Computed values

Within r²SCAN+rVV10, Mg-doped zincblende GaN (12.5% cation substitution) with charge-compensating vacancies on 4.17% of the N sites (stress-free, one quasi-random Ga42Mg6N46 cell) (remark: not checked against measurements) is found to have a total energy difference with respect to the wurtzite phase of 29.3 meV per formula unit.

charge-compensated wurtzite Al0.67Sc0.33N with 2.08% of the cation sites and 2.08% of the N sites vacant (stress-free, one quasi-random Al31Sc16N47 cell, uniform polarization reversal through the layered hexagonal structure) was studied in HSE06 on r²SCAN+rVV10 geometries (remark: not checked against measurements), where its polarization switching barrier equals 55.3 meV per formula unit.

Within ωB97M(2)//PBE0-D3(BJ), the gas-phase reaction CI3 → CI2 + I is found to have a bond dissociation enthalpy, ΔH_298 of 192.2 kJ mol⁻¹.

Within optB88-vdW//r²SCAN+rVV10, the reaction HfCp2Cl2 → Hf(C5H5)2Cl* + Cl* (HfCp2Cl2 = dichlorobis(cyclopentadienyl)hafnium) at a full inhibitor layer of (dimethylamino)trimethylsilane (bound by SiMe3(NMe2) → SiC5H14N* + ½ H2; 2.0 per nm²) on bare W(110) slab (1.48 nm² cell) (remark: not checked against measurements; a product has no bond to the surface, and might desorb; the inhibitors move aside, over an unknown barrier) is found to have a final-state energy with products adsorbed, relative to reactants at infinite separation of -0.23 eV.

An O atom (bonded to 1 In and 2 Ga; 3.01 Å from the defect) at an O vacancy (charge 0; the missing O was bonded to 3 In and 1 Ga; nearest metals In at 1.5 Å, In at 2.1 Å, Ga at 2.5 Å, In at 2.8 Å and Ga at 3.5 Å) in amorphous InGaZnO4 was studied in r2SCAN meta-GGA (remark: not checked against measurements; a learned potential made the glass; with the core hole its sign may differ), where its initial-state contribution to the O 1s binding energy shift from the average over O atoms in the defect-free film equals -0.17 eV and its initial-state O 1s core-level shift (CLS) from the same atom's binding energy in the pristine structure equals -0.20 eV.

Within r2SCAN meta-GGA, an O atom (bonded to 2 In and 2 Ga; to 1 In and 2 Ga without the defect; 3.11 Å from the defect) at an O vacancy (charge +2; the missing O was bonded to 1 In and 3 Ga; nearest metals In at 2.0 Å, Ga at 2.3 Å, Ga at 2.5 Å, Ga at 2.6 Å and Ga at 2.9 Å) in amorphous In-Ga oxide (In:Ga = 1:1) (remark: such values missed their lab check; a learned potential made the glass) is found to have an oxygen-17 quadrupolar coupling C_Q of -1.29 MHz and a quadrupole asymmetry parameter η of 0.45.

Within r²SCAN on HSE06 geometries, a nearest-neighbor B_Ga–N_i pair in wurtzite gallium nitride (charge +2, spin 1/2, about Cs symmetry, nucleus: N with 1 N at 1.39 Å and 2 Ga at 2.00 to 2.01 Å, 1.39 Å from the atom with the most spin, mean of 2 alike) (remark: in a test radical the isotropic part was over 25% off the all-electron value) is found to have a ¹⁴N Fermi contact hyperfine constant of 7.23 MHz and a dipolar hyperfine coupling T of ¹⁴N (A∥ = A_iso + 2T) of 6.88 MHz.

the reaction CHNH* → HCN* + H* on Mo(321) was studied in rev-vdW-DF2, where its length of the breaking N-H bond in the transition state equals 1.31 Å, its abs(ν_imag) at the TS, rigid slab equals 1255 cm-1, its net Bader charge on the adsorbate in the activated complex equals -1.34 e and its ΔE_ZPE‡ for the forward reaction equals -0.22 eV.

Within DFT (PBEsol), randomly placed Si atoms on Ta sites in TaC in Fm-3m (12.0 per 100 lattice sites, or 24% of the Ta sites) is found to have a smallest nearest-neighbour separation between silicon atoms of 2.85 Å, a closest Si···Ta contact of 2.89 Å, a closest Si···C contact of 1.97 Å, a smallest nearest-neighbour separation between tantalum atoms of 2.99 Å, a closest Ta···C contact of 2.13 Å and a smallest nearest-neighbour separation between carbon atoms of 2.75 Å.

gaseous W(OH)3 (name: trihydroxotungsten) was studied in ωB97X-D3(BJ) (remark: a ground state's spin is unsure), where its center–ligand internuclear distance R(W–O) equals 1.913 Å and its angle subtended at W by two O atoms equals 120 deg.

Within DFT (PBEsol), the band of the scissor of NH2 bonded to Si (3 modes per cell) at the reacting site before the step N-H* + Si(nPr)Cl3 → N-Si(nPr)Cl2* + HCl on β-Si3N4(0001) covered with NH2 (6.0 nm⁻²) and NH (6.0 nm⁻²) (1.5 nm² cell) (remark: not checked against measurements; rough, from few k-points) is found to have an infrared intensity per cell, sum of the two in-plane polarizations of 33 km/mol.

Within r2SCAN meta-GGA, P substituting for Si at the Σ5 (310)[001] symmetric tilt grain boundary in fluorite CoSi2 (most stable site, one solute atom per 0.89 nm²) is found to have a distance from the P solute to the nearest Co atom of 2.16 Å, a distance from the P solute to the nearest Si atom of 2.34 Å, a Bader charge on the P solute atom of -1.25 e and a Voronoi volume of the P solute of 14.9 Å^3.